DFT-PBEsol run on monoclinic LiNaBi₂Te₄ (space group P2/m) (remark: doubtful) finished: orientationally averaged effective hole mass (harmonic average) = 0.463 m0
HSE06+D3(BJ) run on monoclinic C₄H₆ (space group C2/m) (remark: doubtful) finished: orientationally averaged effective hole mass (harmonic average) = 1.283 m0
MVS run on bromoform (CHBr₃) (space group P6₃) (remark: doubtful) finished: orientationally averaged effective hole mass (harmonic average) = 4.361 m0
rev-vdW-DF2 run on monoclinic Hf₂TiSiO₈ (space group P2/m), at p = 3 GPa finished: orientationally averaged effective hole mass (harmonic average) = 1.865 m0
SCAN run on ZnGa2Se4 (space group Fd-3m) finished: orientationally averaged effective hole mass (harmonic average) = 0.567 m0
DFT-PBEsol run on tetragonal RbMg₄Sb₃ (space group P4/mmm), -1% strain applied along the [001] axis finished: orientationally averaged effective hole mass (harmonic average) = 0.508 m0, E(ε) − E(0) = 0.297 meV/atom, tension-positive uniaxial stress = -0.315 GPa
DFT-PBEsol run on monoclinic H₄MnO₂Cl₂ (space group C2/m), uniaxial strain ∥ [001]: +3%, transverse dimensions constant (remark: not the ground state; doubtful) finished: orientationally averaged effective hole mass (harmonic average) = 1.888 m0
LDA+U run on tetragonal zirconium titanate (ZrTiO₄) (space group I4₁md), at p = 3 GPa finished: orientationally averaged effective hole mass (harmonic average) = 2.004 m0
SCAN run on tetragonal Tl₂SCl₄Br₂ (space group I4/mmm) finished: orientationally averaged effective hole mass (harmonic average) = 2.287 m0
DFT-PBEsol run on InAl5As3P3 (space group P3m1), -2.25% uniaxial strain along [11-20] (remark: doubtful: the gap is so narrow that the bands may be inverted) finished: orientationally averaged effective hole mass (harmonic average) = 0.272 m0
DFT (r2SCAN) run on trigonal Mg₃Zn₃S₄Se₂ (space group P3m1) finished: orientationally averaged effective hole mass (harmonic average) = 0.484 m0
DFT (LDA) run on monoclinic C₇H₁₀O₅ (space group P2₁) (remark: doubtful) finished: orientationally averaged effective hole mass (harmonic average) = 6.589 m0
DFT (r2SCAN) run on rhombohedral In₅GaAlP₇ (space group R3m), +2.4% equibiaxial strain in (0001), other strain components zero finished: orientationally averaged effective hole mass (harmonic average) = 0.205 m0, E(ε) − E(0) = 14.66 meV/atom, average in-plane normal stress (+ tensile, − compressive) = 3.844 GPa
DFT (LDA) run on CTe2 (space group Pbcn), at 1 GPa finished: orientationally averaged effective hole mass (harmonic average) = 0.269 m0
MGGAC run on trigonal ScAl₆BAs₈ (space group P3m1) finished: orientationally averaged effective hole mass (harmonic average) = 0.361 m0
mBEEF run on tetragonal CdZrN₂ (space group I4₁/amd) finished: orientationally averaged effective hole mass (harmonic average) = 0.595 m0
DFT (r2SCAN) run on keatite (silica) (remark: doubtful) finished: orientationally averaged effective hole mass (harmonic average) = 3.155 m0
r2SCAN+rVV10 run on triclinic CuFeBr₂I₂ (space group P1) (remark: doubtful) finished: orientationally averaged effective hole mass (harmonic average) = 1.583 m0
r2SCAN+D3(BJ) run on orthorhombic silicon diselenide (SiSe₂) (space group Ibam), +0.75% strain applied along the [100] axis (remark: doubtful: it relaxed to a cell whose proportions differ from the given one's by over 8%) finished: orientationally averaged effective hole mass (harmonic average) = 1.310 m0, E(ε) − E(0) = 0.019 meV/atom, tension-positive uniaxial stress = 0.041 GPa
DFT (LDA) run on hexagonal CsRbNaAs (space group P6₃mc), at p = 4 GPa (remark: doubtful) finished: orientationally averaged effective hole mass (harmonic average) = 3.579 m0
r2SCAN+D3(BJ) run on triclinic C₂₈H₃₀O₂S₂ (space group P1̄), at p = 1.5 GPa finished: orientationally averaged effective hole mass (harmonic average) = 1.738 m0
DFT (LDA) run on trigonal Cd₂Mg₂SeTe₃ (space group P3m1) finished: orientationally averaged effective hole mass (harmonic average) = 0.259 m0
r2SCAN+D3(BJ) run on monoclinic C₁₀H₈N₂S₂ (space group P2₁/c), at p = 4 GPa finished: orientationally averaged effective hole mass (harmonic average) = 1.169 m0
rSCAN run on β-beryllium nitride, ε_biax = +1.5% in the (0001) plane finished: orientationally averaged effective hole mass (harmonic average) = 0.785 m0, E(ε) − E(0) = 5.258 meV/atom, average in-plane normal stress (+ tensile, − compressive) = 8.445 GPa